PBEsol on r2SCAN geometries run on RhAl (rhodium aluminide) (Pm-3m, No. 221), solute Ca atoms, Δμi ≤ 0 and vacancy E_f ≥ 0 as the only bounds on the rich limits, no limits from other compounds (remark: the same calculation in r2SCAN missed its lab check; may not be converged with the cell's size; this route is in doubt) finished: equilibrium activation energy of diffusion by Rh vacancies, from its most stable site (Rh-rich) = 9.45 eV, equilibrium activation energy of diffusion by Rh vacancies, from its most stable site (Al-rich) = 3.64 eV